Calculated properties

the reaction SiH2(CH3)2* → SiH2CH3* + CH3* on Ni(111) | harmonic transition-state theory on optB88-vdW//rev-vdW-DF2 (remark: the same calculation in rev-vdW-DF2 missed its lab check on barriers; the path may rise further; it probably has a faster way to split; only an estimate, as no saddle converged; further bonds break past the saddle) | decadic logarithm of the forward rate coefficient in s⁻¹ at 200 °C 11.6 | decadic logarithm of the forward rate coefficient in s⁻¹ at 300 °C 11.7 | decadic logarithm of the forward rate coefficient in s⁻¹ at 400 °C 11.7 | base-10 logarithm of the per-site reverse rate constant in s⁻¹ at 300 °C and unit coverages 2.7 | log10 of the fraction of gas-phase collisions with the surface that lead to reaction at 300 °C -0.3